Calculated properties

rev-vdW-DF2 gives the band of the C-H stretch of CH bonded to two C and Ru (5 modes per cell) at the reacting site before the step O-Ru(C5H5)* + HCOOH → O-Ru(O2CH)* + CpH (earlier: RuCp2 binds at O-H and loses Cp as CpH) on α-cristobalite SiO2(101) with 4.9 single silanols per nm² (1.6 nm² cell) (remark: such values missed their lab check in r2SCAN+rVV10) an intensity-weighted mean harmonic frequency of 3124 cm^-1. HSE06-D3(BJ)//r2SCAN+rVV10 gives the etch reaction MnCl2(s) + 2 NMe3(g) → MnCl2(NMe3)2(g) of bulk MnCl2 [R-3m] (remark: only r2SCAN+rVV10 has a lab check's verdict) an overall energy of reaction per atom etched of 0.16 eV.